Sr<sub>3</sub>LaC<sub>2</sub>N<sub>4</sub>F<sub>5</sub> [Cm], (22-1) slab by DFT-r2SCAN → γ<sub>surf</sub> 0.73 J m-2
MgHgS2 [P-4m2] by DFT-HSE06 → computed direct band gap 2.12 eV
orthorhombic perovskite strontium zirconate [Pnma], (010) slab by G0W0@r2SCAN, with the vacuum from r2SCAN (remark: from the mean of two faces 1.6 eV apart; about 1.6 eV more on a face of like energy) → IP (G0W0, most stable surface) 6.32 eV, EA (G0W0, most stable surface) 0.42 eV
chalcostibite copper antimony disulfide [Pnma], (013) slab by DFT-r2SCAN → γ<sub>surf</sub> 0.29 J m-2
SnRhEr [P-62m], NSP calculation by DFT-r2SCAN → ΔE<sub>f</sub> -0.98 eV atom⁻¹
SrNaAs [P-62m], (11-20) slab by DFT-r2SCAN (remark: may be polar) → γ<sub>surf</sub> 0.73 J m-2
Co<sub>3</sub>MnGe<sub>2</sub> [Pmma] by DFT-r2SCAN → max. atomic moment 3.48 Bohr magnetons, spontaneous magnetization 0.49 T, magnitude of the spin polarisation P at the Fermi energy 19 %, min(E<sub>non</sub>-FM) − E<sub>FM</sub> -9 meV per magnetic atom
Zr<sub>4</sub>N [Pm-3m], (100) slab by DFT-r2SCAN → γ<sub>surf</sub> 1.62 J m-2
CdAg<sub>2</sub>SiTe<sub>2</sub>S<sub>2</sub> [C2] by HSE06 with spin-orbit coupling where it matters, at 300 K → HSE06 hole DOS mass 0.90 m_e
Sn<sub>2</sub>PdLi [Fm-3m] by r2SCAN+rVV10 → ΔE<sub>f</sub> -0.34 eV atom⁻¹
K2Pd3S4 [Fddd] by r2SCAN+rVV10 → atomic volume 22.7 A^3/atom
As16S17 [P2] by r2SCAN+rVV10 → atomic volume 26.2 A^3/atom
FeTc<sub>2</sub>Si [Fm-3m] by DFT-r2SCAN → atomic volume 12.8 A^3/atom
SnPdZr [Pnma], (100) slab by DFT-r2SCAN (remark: perhaps lowered by a distortion) → γ<sub>surf</sub> 1.57 J m-2
magnesium indium telluride [I-4], face: (1 0 2) by a search for surface states (r2SCAN+rVV10) → computed combined extension of occupied and unoccupied surface states into the gap 0.46 eV, computed band gap narrowing due to occupied surface states 0.46 eV, computed extent of unoccupied surface states into the band gap 0.00 eV
bismuth scandate [R3c] by DFT-HSE06 → computed direct band gap 4.36 eV